Computed values

Ir2BeSi (Fm-3m)
functional: DFT-r2SCAN
formation energy: -0.69 eV/atom